rev-vdW-DF2 predicts that the reaction Ti(N(CH3)2)3(Cp)* → Ti(cyclo[CCHCHCHCH])(N(CH3)2)3* + H* on Si-terminated C54-TiSi2(111) precovered with 7.7 CH3 per nm² (1.82 nm² cell) (remark: this method missed its lab check on clean surfaces' barriers; the surface itself rearranges; an adsorbed state may be short-lived; the barrier may be too high, as the path starts above the reactants' lowest state; the layer rearranges into a higher form than its reference, and a lower one may exist) has a reaction barrier measured from the adsorbed reactant of 2.84 eV.
rev-vdW-DF2 predicts that the band of the bend of SH bonded to Ge (2 modes per cell) at the reacting site after the step S-H* + Hf(NMe2)4 → S-Hf(NMe2)3* + HNMe2 on germanium (100)-(2×1) surface with one SH group and one hydrogen atom per dimer and the groups lined up on one side of the row (1.3 nm² supercell) (remark: the product may have lower forms) has an intensity-weighted centroid of the harmonic frequencies of 722 cm^-1.
RPBE//r²SCAN+rVV10 gives the reaction O-Ge(OEt)3* + H2O → O-Ge(OH)(OEt)2* + EtOH (co-reactant's ligand exchange; following O-H* + Ge(OEt)4 → O-Ge(OEt)3* + EtOH; the grafted Ge is bonded to one O of the surface) on low-cristobalite SiO2(101) carrying 4.9 single (Q³) SiOH groups per 100 Å² (1.63 nm² surface cell) (remark: r2SCAN+rVV10 missed its lab check on barriers; a higher saddle may lie on the way) an activation energy from the adsorbed state of 1.15 eV, a barrier height measured from the separated reactants of 0.72 eV, a ΔE‡_rev (adsorbed products → TS) of 0.96 eV and an overall Ea (max. rise from any state to a later state, incl. desorption) of 1.15 eV.
rev-vdW-DF2 gives solid Nd(ptac)3(bipy) (P-1 molecular crystal with 2 formula units in the primitive unit cell) a volumetric mass density of 1.576 g/cm³.
HSE06 ΔSCF predicts that an O atom (bonded to 2 Ga at 1.90 to 1.94 Å, 1 In at 2.17 Å and 1 Zn at 2.28 Å; 2.9 Å from the defect's centre; 1.7 Å into the amorphous InGaZnO4 from the interface) at an O vacancy with added N (charge -1; 2.2 Å into the amorphous InGaZnO4 from the interface) in a stack of simulation model 2 of a non-crystalline SiO2 layer over non-crystalline InGaZnO4 (remark: atoms' shifts narrowly missed their lab check; one small model of the interface; includes a wider rearrangement of the stack) has a ΔBE (O 1s, same atom, with defect minus without) of -0.69 eV.
DD-PBE0 on HSE06 geometries gives the (C(N) + Ge(Al)) complex in AlN (aluminium nitride) (charge -1, spin 1/2, about Cs symmetry, nucleus: Al with 4 N at 1.87 to 1.91 Å, 2.95 Å from the atom with the most spin, mean of 2 alike) (remark: this charge is never the stable one) a ²⁷Al nuclear quadrupole coupling constant (NQCC) of -3.58 MHz and a net unpaired spin inside the atomic Voronoi polyhedron of 0.032 electrons.
ωB97M-V/C-PCM//B3LYP-D4 predicts that the aqueous Si(OH)2F-OSiH3 + F⁻ reaction (Si–O cleavage, SiO2 cluster model) (1 extra explicit H2O, 1 M etchant, associative mechanism) (remark: this method missed its lab check; with so few waters the barrier may be far off) has an effective activation Gibbs energy at 25 °C (maximum rise above the lowest preceding minimum, reactants included) of 58.0 kJ mol⁻¹ and a lg(k/s⁻¹) per bond from Eyring theory at 25 °C and c(etchant) = 1 mol/L of 2.6.
DFT-r2SCAN predicts that the Si-F pair (Si on Ru's site and F off-centre on a vacant Ru site) in Ru (elemental ruthenium) (P63/mmc) (96-site supercell, pair separation 2.91 Å, lattice-site separation 2.71 Å, 1 common host neighbor, F coordinated by 3 Ru) has a closest F-Ru contact of 2.15 Å and a displacement of F from the ideal lattice site of 0.70 Å.
DFT-PBEsol predicts that Fe(i) in anatase titanium(IV) oxide (I41/amd) (at the energy minimum of the migration path) (remark: the supercell may bias an open shell's anisotropy; not checked against measurements) has a minimum eigenvalue of the elastic dipole tensor P(q = +3), electron chemical potential at the VBM (positive for a defect that expands the host) of 11.1 eV, an intermediate principal component of the defect elastic dipole in charge state +3, Fermi energy at the valence-band maximum, positive for a defect that expands the host of 15.5 eV and a most positive principal value of the elastic dipole tensor for charge state +3, Fermi level pinned at the VBM (positive for an expansive defect) of 20.3 eV.
DFT-r2SCAN gives P substituting for Ir at the coincidence interface of IrAl(110) with Ta-terminated WC-type TaN(0001) (one solute atom per 1.14 nm², matched at 9:16 surface cells, rotated by 5.9°, TaN strained by -0.4% and -4.2%) (remark: not checked against measurements; an idealized interface, with no sites tried inside the TaN; the host has moments that may be an artifact; the conductor would break within itself first) an E_seg,FS (substitutional site in bulk IrAl, solute on the IrAl fracture surface, negative if favourable) of -2.63 eV.
rev-vdW-DF2 predicts that an ordered monolayer of the phosphonic acid C12H27O3P (R-PO(OH)2 → RPO3H* + ½ H2, R = dodecyl) on adsorbate-free Ni(111) surface (coverage 3.85 molecules nm⁻², 1 per surface cell) (remark: this kind of calculation missed its lab check; such changes were mostly too negative) has a ΔWF upon coating of -1.15 eV.
TASK predicts that a Ga vacancy near the SiO2/GaN(1-100) interface (6.3 Å deep in GaN, measured from interface 1, 4-fold coordinated by N) (remark: one site in one model; the defect moves or rebonds away from this site; the same calculation in HSE06 missed its lab check) has a +3/0 CTL relative to the GaN VBM of 0.13 eV.
LC-ωPBE-D3(BJ)/SMD//B3LYP-D4 gives the aqueous oxidation of the Si-Si bond of SiH(OSiH3)2-SiH3 (a cluster model of silicon's native oxide) by ClO⁻ (extra explicit H2O: 3, etchant: 1 mol/L, reaction type: multistep oxidation) (remark: this method missed its lab check) a complexation free energy at 25 °C (reactant complex minus separated reactants) of 37.7 kJ mol⁻¹, a relative Gibbs energy of TS1 (Si-O formation, 25 °C, separated reactants taken as zero) of 41.2 kJ mol⁻¹, a G_rel of the intermediate (adduct, 25 °C, separated reactants as reference) of 28.8 kJ mol⁻¹, a Gibbs energy of the second transition state relative to the separated reactants (Si-O forms, Si-Si breaks and O-Cl breaks, 25 °C) of 54.9 kJ/mol and a ΔGPC relative to isolated reactants (T = 25 °C) of -483.2 kJ mol⁻¹.
DFT-r2SCAN gives a Zn atom (bonded to 4 O and 1 H; to 4 O without the defect; 2.10 Å from the defect) at an O vacancy with one H 2.6 Å away (charge -1; as H on metal; the missing O was bonded to 1 In, 1 Ga and 2 Zn; the metals nearest to the vacant site are Ga at 1.6 Å, In at 1.7 Å, Zn at 2.2 Å, Zn at 2.3 Å and Zn at 3.6 Å) in amorphous In-Ga-Zn oxide (In:Ga:Zn = 2:1:1) (remark: such values missed their lab check; a learned potential made the glass; metals trap two of the electrons, and in HSE06 such forms are almost never as stable as charge +1) a ⁶⁷Zn quadrupolar coupling constant C_Q of -21.1 MHz and a ηQ of 0.74.
LAK on r²SCAN geometries gives an O atom (bonded to 3 Ga; 2.82 Å from the defect) at an O vacancy with one H 3.0 Å away (charge -1; as H on metal; the missing O was bonded to 3 Ga; the metals nearest to the vacant site are Ga at 1.5 Å, Ga at 1.8 Å, Ga at 2.3 Å, Ga at 3.2 Å and Ga at 3.5 Å) in Ga2O3 with an amorphous structure (remark: such values missed their lab check; a learned potential made the glass; metals trap two of the electrons) a ¹⁷O C_Q of 5.44 MHz.
LAK on r²SCAN geometries predicts that an O atom (bonded to 3 In; 2.28 Å from the defect) at an O vacancy holding two H (charge 0; as two H on metals; the missing O was bonded to 2 In and 2 Ga; nearest metals Ga at 1.8 Å, In at 2.3 Å, Ga at 2.5 Å, In at 2.6 Å and Ga at 3.5 Å) in amorphous ternary oxide containing indium and gallium in a mole ratio of 3 to 1 (remark: such values missed their lab check; a learned potential made the glass) has a ¹⁷O C_Q of 5.88 MHz.
optB88-vdW//rev-vdW-DF2 predicts that the dissociation of adsorbed HCOOH into adsorbed CHOH and O on CO-precovered Ir(211) (9.1 CO per nm²) (1.09 nm² surface supercell) (remark: the same calculation in rev-vdW-DF2 missed its lab check on clean surfaces' barriers; the barrier may be too high, as the path starts above the reactants' lowest state) has a reaction barrier measured from the adsorbed reactant of 1.51 eV, a reverse Ea relative to isolated adsorbed products of 0.44 eV, an apparent activation energy relative to the gas-phase reactant of 0.82 eV and a coverage-induced shift of the transition-state energy from its clean-surface value, both relative to the gas phase of 1.30 eV.
PBEsol on rescaled r²SCAN geometries gives Ar trapped at a vacancy of Ti in TiSi (titanium monosilicide) (Pnma) (Ar coordinated by 7 Si and 4 Ti) (remark: not checked against measurements; the small cell strains the interstitial, raising its energy) an Eb of interstitial Ar to the vacancy (no ZPE, Eb > 0 for attraction) of 4.43 eV and a trapping energy of interstitial argon at the vacancy (positive if trapping is favourable, including r2SCAN zero-point energy) of 4.44 eV.
optB88-vdW//rev-vdW-DF2 predicts that the reaction SiH3Cl* → SiH2Cl* + H* on Si-terminated tetragonal MoSi2(112) precovered with 3.6 (Cp) per nm² (1.65 nm² cell) (remark: the same calculation in rev-vdW-DF2 missed its lab check on clean surfaces' barriers; the layer rearranges into a higher form than its reference, and a lower one may exist; the search may have missed a lower arrangement of the layer) has a reaction barrier measured from the adsorbed reactant of 0.97 eV, a reverse Ea relative to isolated adsorbed products of 0.90 eV and an apparent activation energy relative to the gas-phase reactant of 0.57 eV.
transition-state theory on rev-vdW-DF2//r²SCAN+rVV10 predicts that the reaction N-SiH2(NEt2)* + NH2 → N-SiH(NH2)(NEt2)* + H (ligand's substitution by a radical; following N-H* + SiH2(NEt2)2 → N-SiH2(NEt2)* + HNEt2; the grafted Si is bonded to one NH of the surface) on β-Si3N4(0001) with 6.0 surface NH2 and 6.0 surface NH species per square nanometre (surface cell area 1.50 nm²) (remark: not checked against measurements; a barrierless path may exist; a higher saddle may lie on the way; a lower path may exist; an electron probably moves on adsorption; the surface has already gained unpaired spins) has a log₁₀ of the first-order rate constant for reaction from the adsorbed state, in s⁻¹, at 100 °C of 6.9, a log₁₀ of the first-order rate constant for reaction from the adsorbed state, in s⁻¹, at 200 °C of 8.2, a log₁₀ of the first-order rate constant for reaction from the adsorbed state, in s⁻¹, at 300 °C of 9.1 and a log₁₀ of the first-order rate constant for reaction from the adsorbed state, in s⁻¹, at 400 °C of 9.7.
r²SCAN+rVV10 predicts that HCOOH adsorbed on the hydroxylated (110) surface of rutile SnO2 carrying 4.7 terminal and 4.7 bridging OH per nm² (0.78 intact molecules per nm²) has a surface distortion energy of 0.54 eV, a deformation energy of the adsorbate of 0.30 eV, an interaction energy of the deformed adsorbate and surface of -1.61 eV, a change in nonlocal dispersion energy on adsorption of -0.15 eV, a change in vibrational zero-point energy (ZPE) due to adsorption of 0.01 eV and a top harmonic vibrational wavenumber of the adsorbate of 3024 cm^-1.
DFT (LDA) gives wurtzite GaN containing 4.17 at.% iron relative to total cations (no applied stress, one SQS realization with cell contents Ga46Fe2N48) (remark: not checked against measurements) a stiffened longitudinal acoustic velocity along c of 8.08 km/s.
optB88-vdW//rev-vdW-DF2 gives the reaction Si3H8* → SiH3SiH2* + SiH3* on Si-terminated NiSi2(111) precovered with 7.8 CO per nm² (1.15 nm² cell) (remark: the same calculation in rev-vdW-DF2 missed its lab check on clean surfaces' barriers; the surface itself rearranges; the layer rearranges into a lower form than its reference; an adsorbed state may be short-lived; the layer has a lower arrangement that the search missed; counts from the reactant's rearranged layer; the top may be too high, as its layer is in a higher form than the reactant's; the layer is metastable; only an estimate, as no saddle converged) a reaction barrier measured from the adsorbed reactant of 1.64 eV.
DFT-HSE06 gives an N dangling bond (backed by two Si and one Ga) with added F near the interface of Si3N4 on the polar faces of Al0.25Ga0.75N (1.3 Å into the amorphous Si3N4 from interface 1, the metal face, (0001), of Al0.25Ga0.75N against Si3N4) (remark: one site in one model; the site was built around H, so may be tight; a lower structure may be missing; the passivant doesn't stay bonded at the defect; the defect moves or rebonds away from this site; not checked against measurements) a passivation energy referenced to molecular F2 (negative = exothermic, EF at mid-gap of Al0.25Ga0.75N) of -1.84 eV and a passivation energy using HF, liberating 1/2 H2, negative when exothermic, with EF at gap centre of Al0.25Ga0.75N of 1.06 eV.
harmonic transition-state theory on optB88-vdW//rev-vdW-DF2 predicts that the dissociation of adsorbed Rh(CH2CHCH2)3 to adsorbed Rh(CH2CHCH2)2 and CH2CHCH2 on the Rh(211) surface with CO preadsorbed at a coverage of 7.3 nm⁻² (1.78 nm² surface supercell) (remark: the same calculation in rev-vdW-DF2 missed its lab check on clean surfaces' barriers; an adsorbed state may be short-lived; may be too fast, as any rise to the separated fragments isn't counted) has a log₁₀ of the forward rate constant kf (s⁻¹) at 200 °C of 12.3, a log₁₀ of the forward rate constant kf (s⁻¹) at 300 °C of 12.4 and a log₁₀ of the forward rate constant kf (s⁻¹) at 400 °C of 12.4.
r²SCAN+rVV10 predicts that an antipolar o-Hf0.5Zr0.5O2 (001) film (Pbca, freestanding, 6 cation layers thick) (indexed on a 10.0 × 5.2 × 5.1 Å cell, Hf and Zr in alternate planes, bare, doped with 1 Si for Hf per 53 Å² cell, dopants in the outermost cation layer) (remark: this method missed its lab check) has a Si segregation energy relative to the slab centre (negative if favourable) of -2.496 eV per Si.
DFT-r2SCAN gives Cl(i) in Mo3Si (trimolybdenum silicide) (Pm-3n) (lowest-energy site, Cl coordinated by 1 Si and 3 Mo) a ħω_min of the three Cl normal modes (frozen host) of 46 meV, a ħω_2 of Cl in the frozen host (ω1 ≤ ω2 ≤ ω3) of 46 meV and a highest of the three localised-mode energies of chlorine (frozen host) of 51 meV.
r²SCAN+rVV10 predicts that a neutral S atom on Ge's site in Ge(111)-H surface (surface cell area 1.25 nm²) (remark: this method missed its lab check) has a surface segregation energy from layer 8 with the site's H removed to ½ H2 in the gas phase (negative if favorable) of -1.26 eV.
HSE06 on r²SCAN geometries predicts that an O atom (bonded to 2 In and 1 Ga; 3.29 Å from the defect) at an O vacancy with one H 2.1 Å away (charge -1; as H on metal; the missing O was bonded to 2 In and 1 Ga; the metals nearest to the vacant site are Ga at 1.6 Å, In at 2.0 Å, In at 2.2 Å, In at 3.7 Å and Ga at 3.7 Å) in amorphous ternary oxide containing indium and gallium in a mole ratio of 1 to 1 (remark: such values missed their lab check; a learned potential made the glass; it may ionize in a larger cell; metals trap two of the electrons, and in HSE06 such forms are almost never as stable as charge +1) has a ¹⁷O C_Q of 3.89 MHz.
DFT-r2SCAN predicts that an In atom (with a share of the trapped electrons; neighbours O at 2.11, 2.14, 2.29 and 2.30 Å; nearest metal Ga at 2.67 Å; 1.62 Å from the defect) at an O vacancy (charge 0; the missing O was bonded to 1 In, 1 Ga and 2 Zn; nearest metals Ga at 1.6 Å, In at 1.6 Å, Zn at 2.7 Å, Zn at 2.9 Å and Ga at 3.1 Å) in non-crystalline In–Ga–Zn oxide with [In]:[Ga]:[Zn] = 1:1:2 (remark: such values missed their lab check, which had only other elements; a learned potential made the glass) has a C_Q (e²qQ/h) of ¹¹⁵In of 183 MHz and a ηQ of 0.50.
ωB97M-V//ωB97X-D3(BJ) gives the gas-phase dissociative ionization e⁻ + SeH(OSiMe3) → SeH + OSiMe3⁺ (rearranged) + 2 e⁻ (remark: not checked against measurements) a thermochemical reaction threshold ΔE(0 K) of 8.58 eV.
RPBE on rescaled r²SCAN geometries gives Cl trapped at a vacancy of C in Ti2AlC (P63/mmc) (remark: not checked against measurements) a log10 of the vacancy concentration per host atom required to trap 50% of the Cl at 100 °C of -28.7, a log10 of the vacancy concentration per host atom required to trap 50% of the Cl at 400 °C of -16.0 and a log10 of the vacancy concentration per host atom required to trap 50% of the Cl at 800 °C of -10.1.